Calculated properties

Crystal	Space group	Case	experiment	Method	Remark	γ<sub>surf</sub> [J m⁻²]
CdSiNSb	P3m1	(11-20) surface, 3.9-Å-thick slab	-	DFT (r2SCAN)	-	0.39
AgCuSn	I4/mmm	(001) surface, 6.4-Å-thick slab	-	DFT (PBE)	-	0.38
C40 chromium disilicide	P6<sub>2</sub>22	(0001) surface, 10.6-Å-thick slab	-	DFT (r2SCAN)	doubtful: it includes the strain energy of another functional's geometry	2.01
Y2PtPdBi2	R3m	(11-20) surface, 7.0 Å film	-	DFT (PBE)	doubtful: it includes the strain energy of another functional's geometry	1.06
bct indium metal	-	(001) surface, 4.6-Å-thick slab	In (I4/mmm): mean surface energy = 0.63 J/m² (generally measured just below the melting point)	DFT (PBEsol)	doubtful: it includes the strain energy of another functional's geometry	0.59
TiAl<sub>2</sub>	I4<sub>1</sub>/amd	(001) surface, 12.1-Å-thick slab	-	DFT (r2SCAN)	doubtful: it includes the strain energy of another functional's geometry	1.73
cubic scandium mononitride	-	(001) surface, 11.3-Å-thick slab	-	DFT (PBE)	-	1.18
wolframite-type ScTaO4	P2/c	(001) surface, 5.2 Å film	-	MACE-MPA-0 (machine-learned potential)	-	1.08
ThGeTe	I4/mmm	(100) surface, 4.2 Å film	-	r2SCAN+SOC	doubtful: it includes the strain energy of another functional's geometry	0.82
LaI	P63/mmc	(11-20) surface, 9.9 Å film	-	DFT (PBEsol)	doubtful: it includes the strain energy of another functional's geometry	0.74
iron tetraboride (FeB<sub>4</sub>)	Pnnm	(010) surface, 7.9-Å-thick slab	-	DFT-LDA	doubtful: it includes the strain energy of another functional's geometry	4.35
CsCl-type LiPd	Pm-3m	(110) surface, 4.2-Å-thick slab	-	DFT (PBEsol)	-	1.13
NaBaP	P-62m	(10-10) surface, 13.6-Å-thick slab	-	DFT (PBEsol)	-	0.62
wurtzite magnesium telluride	-	(10-10) surface, 7.9-Å-thick slab	-	MACE-MPA-0 (machine-learned potential)	-	0.27
SiO2	Pna21	(100) surface, 5.1 Å film	SiO2 (amorphous): mean surface energy = 0.259 J/m² (296 K, heat of solution)	DFT (PBEsol)	doubtful: it includes the strain energy of another functional's geometry	0.67
metallic lithium (Li)	Fm-3m	(001) surface, 17.2-Å-thick slab	-	PW91	doubtful: it includes the strain energy of another functional's geometry	0.48
Al<sub>2</sub>Cu	Immm	(110) surface, 11.3-Å-thick slab	-	DFT (PBEsol)	doubtful: it includes the strain energy of another functional's geometry	0.89
gallium(III) arsenide (GaAs)	-	(110) surface, 12.2-Å-thick slab	surface energy = 0.76 J/m² ((110) face, fracture surface energy)	DFT (r2SCAN)	doubtful: it includes the strain energy of another functional's geometry	0.72
ordered ZnS<sub>0.5</sub>Se<sub>0.5</sub>	R3m	(11-20) surface, 3.9-Å-thick slab	-	DFT-LDA	doubtful: it includes the strain energy of another functional's geometry	0.58
Rb2S	Pnma	(010) surface, 7.6 Å film	-	PBE+D3	doubtful: it includes the strain energy of another functional's geometry	0.47
ordered Ta<sub>0.5</sub>Nb<sub>0.5</sub>As<sub>0.5</sub>P<sub>0.5</sub>	Imm2	(010) surface, 6.8-Å-thick slab	-	DFT (PBE)	doubtful: it includes the strain energy of another functional's geometry	2.40
ilmenite NaSbO3	R-3	(11-20) surface, 8.0 Å film	-	DFT (PBEsol)	-	1.09
InGaAlAs<sub>3</sub>	P3m1	(11-20) surface, 4.1-Å-thick slab	-	PBE+D3(BJ)	doubtful: it includes the strain energy of another functional's geometry	0.64
HfZr<sub>2</sub>CN<sub>2</sub>	I4mm	(110) surface, 4.6-Å-thick slab	-	DFT (PBE)	-	1.57
Zr<sub>2</sub>N	P4<sub>2</sub>/mnm	(100) surface, 8.1-Å-thick slab	-	DFT (PBE)	doubtful: it includes the strain energy of another functional's geometry	2.39
B<sub>2</sub>AlAsSb<sub>2</sub>	P3m1	(11-20) surface, 3.8-Å-thick slab	-	DFT (r2SCAN)	doubtful: it includes the strain energy of another functional's geometry	0.77
ZrGeO4	I41/a	(001) surface, 7.9 Å film	-	BLYP	doubtful: it includes the strain energy of another functional's geometry	0.53
GaAlNAs	P3m1	(11-20) surface, 9.0 Å film	-	DFT (PBE)	-	0.04
wurtzite AlP	P63mc	(11-20) surface, 17.4 Å film	-	PET-OMat-S (machine-learned potential)	-	0.80
B1 lutetium monoselenide	-	(110) surface, 8.0-Å-thick slab	-	PBE+D4	doubtful: it includes the strain energy of another functional's geometry	1.05
rock-salt CaTe	Fm-3m	(110) surface, 11.1 Å film	-	WC	doubtful: it includes the strain energy of another functional's geometry	0.69
PdSi	Pmmn	(001) surface, 10.0 Å film	-	vdW-DF	doubtful: it includes the strain energy of another functional's geometry	0.89